First-principles data

According to r2SCAN+SOC + Boltzmann transport with a constant mean free path, ReBe2 (P63/mmc) (r2SCAN structure) (remark: the same calculation in r2SCAN missed its lab check) has a normal Hall coefficient at 295 K (low field along a, negative for n-type conduction) of 0.864 ×10⁻¹⁰ m³/C, an initial slope dρ_H/dB of the ordinary Hall resistivity at 295 K for B ∥ c (negative if electron-like) of -2.34 ×10⁻¹⁰ m³/C and a 295 K ordinary Hall coeff. (low field, avg. over directions, − for electrons, + for holes) of -0.203 ×10⁻¹⁰ m³/C. According to transition-state theory on r2SCAN+rVV10, the ligand transfer F* + HCl → Cl* + HF, which hands Cl to a top Zr atom (originally bonded to 6 F) on ZrF₄(100) in the β phase (simulation cell with a 1.54 nm² cross-section parallel to the surface) (remark: this method missed its lab check on barriers; a barrierless path may exist; the products lie above the transition state) has a log10 of the pseudo-first-order rate constant in s⁻¹ per free site, from the gas at 1 Torr and 150 °C of 3.3, a log10 of the pseudo-first-order rate constant in s⁻¹ per free site, from the gas at 1 Torr and 250 °C of 3.1, a log10 of the pseudo-first-order rate constant in s⁻¹ per free site, from the gas at 1 Torr and 350 °C of 2.9, a log10(k/s⁻¹) from the adsorbed state at 150 °C of 6.5, a log10(k/s⁻¹) from the adsorbed state at 250 °C of 7.7 and a log10(k/s⁻¹) from the adsorbed state at 350 °C of 8.5. According to hybrid DFT (HSE06), an extra hydrogen atom in an interstitial position near the (001) Si/SiO₂ boundary (atomistic model 2) (0.4 Å deep in the Si from interface 2, bonds to 2 Si at charge +1 vs. 1 Si at charge -1) (remark: one site in one model; its depth differs with its charge; this method missed its lab check) has an effective correlation energy U for defect charge q = 0 of -0.15 eV. At the PBEsol+SOC + Landauer transport level, the asymmetric 52.2° grain boundary (5 -11 3)/(-5 -9 7) (Σ31) in fcc Ir (remark: the same calculation in r2SCAN missed its lab check) shows a specific resistance (resistance × area) of 0.606 fΩ m², an average electron reflection coefficient, incident from the (5 1̄1 3) grain of 54.5 %, an average electron reflection coefficient, incident from the (5̄ 9̄ 7) grain of 52.6 % and a Landauer–Büttiker conductance per unit area of 0.8830 ×10¹⁵ S/m².